{"formula": "cubic BN", "case": "complex formed by S substituting for N and C substituting for N, charge +1, spin 1/2, about Cs symmetry, nucleus: B with 4 N at 1.56 to 1.58 Å, 3.97 Å from the atom with the most spin", "xc": "PBEsol on HSE06 geometries", "isotropic ¹¹B hyperfine coupling a [MHz]": 2.20, "axial ¹¹B hyperfine coupling b (A∥ = a + 2b) [MHz]": 1.86, "quadrupole coupling eQVzz/h of ¹¹B [MHz]": 0.26, "net spin on the atom (in its Voronoi cell) [electrons]": 0.012}